DFT results

[HSE06 on r2SCAN geometries] an extra Ni atom in amorphous In2O3, Fermi level at mid-gap (remark: not checked against measurements; a learned potential made the glass): most stable charge state = 3 e
[DD-PBE0 on r2SCAN geometries] amorphous SiBCN with 8% H and one added Rh atom, Fermi energy at midgap (remark: not checked against measurements; the glass is a bond-switching model; no lower charge was tried; the guest binds to a flaw of the glass in some cells; charge or spin leaves the guest in some cells): most stable charge state = 1 e
[HSE06 on r2SCAN geometries] silicon carbide (F-43m), B_i at the Si-terminated core of the 90° Shockley partial, Burgers vector 1/6⟨112⟩, line along ⟨110⟩, glide plane (111), core structure: glide set, with the double-period reconstruction, one defect per 12.3 Å of line (remark: not checked against measurements): stable q (core site, EF − EV = Eg/2) = 1 e, thermodynamically stable defect charge state in bulk, midgap Fermi level = 3 e, core-site defect level (+1/0) above bulk Ev = 1.90 eV, core-site defect level (0/-1) above bulk Ev = 2.00 eV, charge transition level ε(+3/+2) in the bulk, relative to the VBM = 1.39 eV, charge transition level ε(+2/+1) in the bulk, relative to the VBM = 1.58 eV
[r²SCAN] single interstitial Ir atom in a-GeSe, Fermi energy at midgap (remark: not checked against measurements; a learned potential made the glass): most stable charge state = 1 e
[HSE06 on r2SCAN geometries] gallium phosphide (F-43m), substitutional Si on the Ga site at the P core of the Lomer edge dislocation, Burgers vector 1/2⟨110⟩, line along ⟨110⟩, glide plane (001), core structure: 5/7 ring, one defect per 15.4 Å of line (remark: not checked against measurements; the crystal between the cell's cores is strongly sheared): stable q (core site, EF − EV = Eg/2) = 1 e, thermodynamically stable defect charge state in bulk, midgap Fermi level = 1 e
[r²SCAN] an extra Zn atom in borophosphosilicate glass with three B and two P to 14 Si, Fermi level at mid-gap (remark: not checked against measurements; the glass is a bond-switching model; no lower charge was tried): most stable charge state = 0.00 e
[PBEsol on r2SCAN geometries] single interstitial Mn atom in a-Al2O3, Fermi energy at midgap (remark: not checked against measurements; a learned potential made the glass): most stable charge state = 2 e
[r²SCAN] single interstitial Ir atom in a-ZrSiO4, Fermi energy at midgap (remark: not checked against measurements; a learned potential made the glass): most stable charge state = 1 e
[DD-PBE0 on r2SCAN geometries] interstitial Fe in OSG (SiCOH) (a quarter of bridging linkages CH2), Fermi energy at midgap (remark: not checked against measurements; the glass is a bond-switching model): most stable charge state = 0.00 e
[HSE06 on r2SCAN geometries] aluminum antimonide (F-43m), Sb-site Si at the 30° Al-core Shockley partial, Burgers vector 1/6⟨112⟩, line along ⟨110⟩, glide plane (111), core structure: glide set, with its core atoms paired along the line, one defect per 17.5 Å of line (remark: not checked against measurements): stable q (core site, EF − EV = Eg/2) = -1 e, thermodynamically stable defect charge state in bulk, midgap Fermi level = -1 e
[HSE06 on r2SCAN geometries] gallium arsenide (F-43m), As-site Sb at the As core of the 90° Lomer dislocation, Burgers vector 1/2⟨110⟩, line along ⟨110⟩, glide plane (001), core structure: 5/7 ring, one defect per 16.0 Å of line (remark: not checked against measurements; the crystal between the cell's cores is strongly sheared): most stable charge state at the dislocation core with the Fermi level 47% of the way up the gap = 0.00 e, ground-state charge of the defect in bulk material away from the dislocation, Fermi level 47% of the gap above the valence band edge = 0.00 e
[HSE06 on r2SCAN geometries] silicon (Fd-3m), Ta_Si at the 60° perfect dislocation, Burgers vector 1/2⟨110⟩, line along ⟨110⟩, glide plane (111), core structure: glide set, with a 5/7 ring and its core atoms paired along the line, one defect per 15.4 Å of line (remark: not checked against measurements): stable q (core site, EF − EV = Eg/2) = 1 e, thermodynamically stable defect charge state in bulk, midgap Fermi level = 0.00 e, core-site defect level (+1/0) above bulk Ev = 0.69 eV, charge transition level ε(+1/0) in the bulk, relative to the VBM = 0.36 eV, charge transition level ε(0/-1) in the bulk, relative to the VBM = 0.81 eV